Simulation summary

* orthorhombic AgMgGaTe3(3 1 0) [C2221, orthorhombic]: r2SCAN+rVV10 E_vac − E_VBM (semilocal DFT) 5.42 eV, semilocal electron affinity χ = E_vac − E_C 4.09 eV
* orthorhombic Cd2SiO4 [Pnma, orthorhombic]: a search for surface states (r2SCAN) (remark: may differ on a face or cut of like energy) computed extension of empty surface states into the gap from the conduction band edge 0.00 eV, computed intrusion of filled surface bands into the bulk gap 0.36 eV, computed combined extension of occupied and unoccupied surface states into the gap 0.36 eV
* cubic NaBaRhH6 [F-43m, cubic]: HSE06 hybrid DFT computed direct gap E_g^dir 4.37 eV
* Lu11Y12PdO24(O2)12 [Cm]: r2SCAN meta-GGA mass density 7.14 g cm⁻³, cohesive energy E_c 6.37 eV/atom
* monoclinic LaMoO4 [C2/c, monoclinic]: HSE06 hybrid DFT max. atomic moment 0.45 μB, spontaneous magnetization 0.00 T, energy by which FM order is favored over the best competing order -4 meV per magnetic atom
* triclinic Ag5Au3S4(0 1 0) [P1, triclinic]: r2SCAN meta-GGA specific surface energy 0.23 J m⁻²
* orthorhombic CaHoGaO4 [Pnma, orthorhombic], ion: H, by: interstitial, directions: 1: a search for hops corrected in HSE06 (with a learned potential, which alone relaxed some or all structures) (remark: here with no correction for the supercell's size) HSE06-calculated migration energy E_m of H_i along the easiest route 0.366 eV
* SrIn2As2 [P63/mmc], (10-10) surface: r2SCAN+rVV10 specific surface energy 0.77 J m⁻²
* trigonal CaSb4Te7 [P-3m1, trigonal]: r2SCAN meta-GGA bulk modulus B 23 GPa
* orthorhombic TiGeO4(0 1 0) [Cmmm, orthorhombic]: r2SCAN meta-GGA specific surface energy 0.81 J m⁻²
* monoclinic In15Ge16TcTe48 [C2, monoclinic]: r2SCAN+rVV10 volume per atom 31.7 A^3/atom
* monoclinic RhAs2 [P21/c, monoclinic]: r2SCAN meta-GGA minimum swap energy ΔE_swap over pairs of unlike atoms 4.30 eV
* Al4C2SeS [I-4]: the study of doping limits (r2SCAN, against HSE06's band edges) E_C − E_F at the n-type doping limit -0.85 eV, p-type pinning energy relative to the VBM 1.14 eV
* orthorhombic CuAsTe [Pnma, orthorhombic]: r2SCANh computed E_g 0.00 eV
* scheelite-type NdAsO4: r2SCAN+rVV10 mass density 6.22 g cm⁻³, energy relative to the most stable decomposition products -211 meV atom⁻¹
* tetragonal BaCu2Ga2 [I4/mmm, tetragonal]: r2SCAN meta-GGA volume per atom 21.6 A^3/atom